Cu2Al2SeS3 (C2), +2% uniaxial strain along [010], other dimensions held / DFT (LDA) / E(ε) − E(0): 2.778 meV per atom / longitudinal stress in uniaxial tension (+) or compression (−): 2.395 GPa
tetragonal zircon BiVO4 (I41/amd), +2.25% biaxial (001) strain at constant perpendicular cell length / DFT (r2SCAN) / E(ε) − E(0): 10.30 meV per atom / average in-plane normal stress (+ tensile, − compressive): 4.739 GPa
BeHgZnS3 (Imm2), +1.5% biaxial (100) strain at constant perpendicular cell length / DFT (r2SCAN) / E(ε) − E(0): 4.921 meV per atom / average in-plane normal stress (+ tensile, − compressive): 2.602 GPa
HfPtS4 (P-3m1), biaxial ε∥ = -1%, (0001) plane / DFT (LDA) / E(ε) − E(0): 2.514 meV per atom / average in-plane normal stress (+ tensile, − compressive): -2.123 GPa
ordered Ba0.25Sr0.5Ca0.25O (Cmmm), biaxial ε∥ = -0.8%, (001) plane / DFT (PBEsol) / E(ε) − E(0): 1.228 meV per atom / average in-plane normal stress (+ tensile, − compressive): -1.471 GPa
Ag2AlAsS4 (P1), biaxial ε∥ = +0.8%, (001) plane / PET-MAD-S 1.6 (machine-learned potential) / E(ε) − E(0): 0.434 meV per atom / average in-plane normal stress (+ tensile, − compressive): 0.326 GPa
Ca2AsPS6 (R3), -1% biaxial strain in the (0001) plane / DFT (LDA) / E(ε) − E(0): 1.423 meV per atom / average in-plane normal stress (+ tensile, − compressive): -1.048 GPa
LiY2AuO2Te2 (P-4m2), uniaxially strained by +2.4% along [100] / OFR2 / E(ε) − E(0): 3.743 meV per atom / longitudinal stress in uniaxial tension (+) or compression (−): 2.755 GPa
rhombohedral BaBiO3, strained +3.38% in shear between [1-100] and [0001] / optB88-vdW (remark: doubtful: the cells may differ in a second way, such as a distortion that only some of them made, so their differences needn't come from the stated change) / E(ε) − E(0): 1.055 meV per atom / shear component of the stress tensor: 1.141 GPa
ordered In0.8Ga0.2P0.4Sb0.6 (R3m), biaxial ε∥ = -1%, (0001) plane / SevenNet-l3i5+D3(BJ) (machine-learned potential) / E(ε) − E(0): 1.561 meV per atom / average in-plane normal stress (+ tensile, − compressive): -0.848 GPa
CoSb2-type IrN2, +1.5% strain along [100], no Poisson relaxation / B3LYP+SOC / E(ε) − E(0): 4.816 meV per atom / longitudinal stress in uniaxial tension (+) or compression (−): 10.78 GPa
HfSiO4 (I41/amd), uniaxially strained by +1.5% along [001] / r2SCAN+rVV10 / E(ε) − E(0): 2.964 meV per atom / longitudinal stress in uniaxial tension (+) or compression (−): 5.839 GPa